At the DFT (LDA) level, GeInN₂Ta₄ (P6̄m2) shows a D(E) averaged from about 0.2 eV below to about 0.2 eV above EF of 0.426 states/eV per atom.
According to DFT-PBEsol, CdZr2Au3 (P4/mmm) has a D(E) averaged from about 0.2 eV below to about 0.2 eV above EF of 0.708 states/eV per atom, a direction-averaged Drude plasma frequency of 6.102 eV, a free-carrier plasma energy in the ab plane of 6.691 eV, an orientationally averaged ρλ figure of merit of 8.633 10⁻¹⁶ Ω m², an in-plane ρλ product of 6.976 10⁻¹⁶ Ω m² and a ρ0 × λ (∥ c) of 16.44 10⁻¹⁶ Ω m².
At the DFT-r2SCAN level, Cu3Ti-type Cu₃Sn (-1.2% biaxial strain in the (010) plane) shows a D(E) averaged from about 0.2 eV below to about 0.2 eV above EF of 0.248 states/eV per atom, a strain energy per atom of 1.989 meV per atom and an average in-plane stress (tensile positive) of -1.929 GPa.
According to r2SCAN+rVV10, VPtTe4 (P-3m1) has a D(E) averaged from about 0.2 eV below to about 0.2 eV above EF of 0.607 states/eV per atom, a spin polarization near EF of 61.09 % and a highest spin magnetic moment among all atomic sites of 2.069 μB.